DFT results

Task: estimate the r2SCAN+rVV10 result for Ba2MnTe3 [Pnma].
Answer: incompressibility 34 GPa

Q: What does r2SCAN+U give for Mg7NiMo16O32 [C2, no. 5]?
A: The incompressibility is 159 GPa.

Task: estimate the r2SCAN+rVV10 result for CaAs2P [P-1, no. 2].
Answer: incompressibility 52 GPa

Task: estimate the DFT-r2SCAN result for TbRh2Si2 [I4/mmm].
Answer: incompressibility 166 GPa

Task: estimate the DFT-PBEsol result for Zn15Sn16BSb32 [P-4, no. 81].
Answer: incompressibility 47 GPa

Task: estimate the DFT-r2SCAN result for LiNd4Se5 [I4/m].
Answer: incompressibility 66 GPa

Q: What does DFT-r2SCAN give for Mn9Co7 [Pm-3m, no. 221]?
A: The incompressibility is 172 GPa.

Q: What does DFT-r2SCAN give for V2W4Mo3 [P-3m1, no. 164]?
A: The incompressibility is 279 GPa.

Task: estimate the r2SCAN+rVV10 result for CaSb2Te4 [R-3m, no. 166].
Answer: incompressibility 32 GPa

Task: estimate the DFT-r2SCAN result for shandite-type Ni3Sn2S2.
Answer: incompressibility 82 GPa

Q: What does r2SCAN+rVV10 give for BaBi2O4 [C2/m, no. 12]?
A: The incompressibility is 29 GPa.

Q: What does DFT-r2SCAN give for CaSnF6 [R-3]?
A: The incompressibility is 7 GPa.

Q: What does DFT-PBEsol give for Pt5PbSi [P4/mmm, no. 123]?
A: The incompressibility is 211 GPa.

Task: estimate the DFT-r2SCAN result for LaV3O9 [P21/m].
Answer: incompressibility 74 GPa

Task: estimate the DFT-r2SCAN result for Zr8C4N3 [C2/m].
Answer: incompressibility 221 GPa

Task: estimate the DFT-r2SCAN result for ScHf3N2 [P63/mmc].
Answer: incompressibility 161 GPa